Computed values

Within rev-vdW-DF2, the splitting of surface-bound MoO2Br2 into adsorbed MoO2Br and one bromine adatom on the silicon-terminated (110) face of Mo3Si precovered with 17.7 molybdenum atoms per square nanometer (cell cross-section 1.35 nm^2) is found to have a Mo-Br distance in the transition state (breaking bond) of 3.18 Å, a magnitude of the transition state's imaginary frequency (rigid slab) of 46 cm-1, a net Bader charge on the adsorbate in the transition state of -2.18 e and a zero-point correction to the forward barrier of -0.01 eV.